Task: estimate the r2SCAN meta-GGA result for Ti3Co2PtSi3 in Cm (+3% uniaxial strain along [001]).
Answer: calculated band-gap energy 0.00 eV